Calculated properties

We ran HSE03 on the (001) surface of YPdAl (Pnma) (7.7 Å film) and found that its density of states within about 0.2 eV of the Fermi energy is 0.677 states/eV per atom.